Computed values

Zr3Al4C6 in R-3m, r2SCAN structure by HSE06 => product of bulk resistivity and electron mean free path for current along a, with constant mean free path 29.8 ×10⁻¹⁶ Ω m², (ρ₀λ)_c, constant mean free path 245 ×10⁻¹⁶ Ω m², resistivity × mean free path (constant MFP, based on direction-averaged conductivity) 42.1 ×10⁻¹⁶ Ω m²
β-LiSn in I41/amd, r2SCAN structure by PBEsol => product of bulk resistivity and electron mean free path for current along a, with constant mean free path 20.2 ×10⁻¹⁶ Ω m², (ρ₀λ)_c, constant mean free path 20.0 ×10⁻¹⁶ Ω m², resistivity × mean free path (constant MFP, based on direction-averaged conductivity) 20.1 ×10⁻¹⁶ Ω m²